Simulation summary

## trigonal CaBeZnAs$_{2}$ (space group P3m1), temperature: 300, grain: 50
r²SCAN results
lattice thermal conductivity along the most conductive direction at 300 K (BTE, r2SCAN): 5.64 W/m·K
isotope-pure κ$_{ph}$ at T = 300 K, averaged over directions (BTE, r2SCAN): 4.82 W/m·K
four-phonon scattering fraction for heat-carrying modes at 300 K from the Boltzmann transport equation with r2SCAN: 7 %
thermal-conductivity-weighted median phonon mean free path at 300 K from r2SCAN BTE calculations: 35.3 nm
ratio of polycrystalline to single-crystal lattice thermal conductivity for 50 nm grains at 300 K in r2SCAN: 56 %

## NiBe4Ge (space group F-43m)
r²SCAN results
electrical resistivity at 300 K: 34 μΩ cm